Simulation summary

| compound | symmetry | system | method | remark | result |
|---|---|---|---|---|---|
| Pd₂Sc₂O₇ | Fd3̄m, cubic | p-type carriers | r²SCAN + spin-orbit coupling | - | S (300 K, doping 1e+18 cm⁻³) 740 μV K⁻¹; S (300 K, doping 1e+19 cm⁻³) 542 μV K⁻¹; S (300 K, doping 1e+20 cm⁻³) 345 μV K⁻¹; S (300 K, doping 1e+21 cm⁻³) 157 μV K⁻¹ |
| Sr₃Y(BO₃)₃ (BOYS) | R3̄, rhombohedral | p-type carriers | HSE06 + spin-orbit coupling | The holes are so heavy that they may hop rather than move in bands, which the calculation assumes | S (300 K, doping 1e+18 cm⁻³) 780 μV K⁻¹; S (300 K, doping 1e+19 cm⁻³) 582 μV K⁻¹; S (300 K, doping 1e+20 cm⁻³) 383 μV K⁻¹; S (300 K, doping 1e+21 cm⁻³) 181 μV K⁻¹ |
| Ga3AlN4 | Pm | electrons | HSE06 + spin-orbit coupling | - | S (300 K, doping 1e+18 cm⁻³) -308 μV K⁻¹; S (300 K, doping 1e+19 cm⁻³) -132 μV K⁻¹; S (300 K, doping 1e+20 cm⁻³) -35 μV K⁻¹ |
| Na₃Ga(HPO₄)(PO₄)(OH) | C2/m, monoclinic | p-type carriers | HSE06 + spin-orbit coupling | The holes are so heavy that they may hop rather than move in bands, which the calculation assumes | S (300 K, doping 1e+18 cm⁻³) 739 μV K⁻¹; S (300 K, doping 1e+19 cm⁻³) 541 μV K⁻¹; S (300 K, doping 1e+20 cm⁻³) 341 μV K⁻¹; S (300 K, doping 1e+21 cm⁻³) 129 μV K⁻¹ |
| HfZrSeS5 | Pm | electrons | r²SCAN + spin-orbit coupling | The undoped crystal's own electrons and holes change the coefficient by 10 μV/K or more up to 10¹⁸ per cm³ at 900 K, and the second set's often at heavier doping and lower temperature too. Those values hang on the gap, and on giving electrons and holes the same relaxation time. r2SCAN usually makes a gap too narrow. HSE06 gives these bands a gap of 1.76 eV | S (300 K, doping 1e+18 cm⁻³) -566 μV K⁻¹; S (300 K, doping 1e+19 cm⁻³) -370 μV K⁻¹; S (300 K, doping 1e+20 cm⁻³) -187 μV K⁻¹; S (300 K, doping 1e+21 cm⁻³) -51 μV K⁻¹ |
| Na₂ZnAlF₇ | Imma, orthorhombic | p-type carriers | HSE06 + spin-orbit coupling | - | S (300 K, doping 1e+18 cm⁻³) 653 μV K⁻¹; S (300 K, doping 1e+19 cm⁻³) 455 μV K⁻¹; S (300 K, doping 1e+20 cm⁻³) 263 μV K⁻¹; S (300 K, doping 1e+21 cm⁻³) 100 μV K⁻¹ |
| AgMg₂AlSe₄ | I4̄2m, tetragonal | electron transport | HSE06 + spin-orbit coupling | - | S (300 K, doping 1e+18 cm⁻³) -282 μV K⁻¹; S (300 K, doping 1e+19 cm⁻³) -113 μV K⁻¹; S (300 K, doping 1e+20 cm⁻³) -29 μV K⁻¹ |
| Ag2S | Cmcm | holes | HSE06 + spin-orbit coupling | - | S (300 K, doping 1e+18 cm⁻³) 622 μV K⁻¹; S (300 K, doping 1e+19 cm⁻³) 424 μV K⁻¹; S (300 K, doping 1e+20 cm⁻³) 231 μV K⁻¹; S (300 K, doping 1e+21 cm⁻³) 84 μV K⁻¹ |
| Ca₂BN₂H | Pnma, orthorhombic | p-type carriers | HSE06 + spin-orbit coupling | - | S (300 K, doping 1e+18 cm⁻³) 532 μV K⁻¹; S (300 K, doping 1e+19 cm⁻³) 337 μV K⁻¹; S (300 K, doping 1e+20 cm⁻³) 172 μV K⁻¹; S (300 K, doping 1e+21 cm⁻³) 90 μV K⁻¹ |
| ZnSnO2 | C2/m | holes | HSE06 + spin-orbit coupling | - | S (300 K, doping 1e+18 cm⁻³) 704 μV K⁻¹; S (300 K, doping 1e+19 cm⁻³) 505 μV K⁻¹; S (300 K, doping 1e+20 cm⁻³) 307 μV K⁻¹; S (300 K, doping 1e+21 cm⁻³) 107 μV K⁻¹ |
| Ca₁₀(PO₄)₆Se | P3̄, trigonal | p-type carriers | HSE06 + spin-orbit coupling | The holes are so heavy that they may hop rather than move in bands, which the calculation assumes | S (300 K, doping 1e+18 cm⁻³) 688 μV K⁻¹; S (300 K, doping 1e+19 cm⁻³) 489 μV K⁻¹; S (300 K, doping 1e+20 cm⁻³) 289 μV K⁻¹; S (300 K, doping 1e+21 cm⁻³) 73 μV K⁻¹ |
| Mg₂ZnP₂ | P3m1, trigonal | electron transport | r²SCAN + spin-orbit coupling | - | S (300 K, doping 1e+18 cm⁻³) -492 μV K⁻¹; S (300 K, doping 1e+19 cm⁻³) -296 μV K⁻¹; S (300 K, doping 1e+20 cm⁻³) -123 μV K⁻¹; S (300 K, doping 1e+21 cm⁻³) -44 μV K⁻¹ |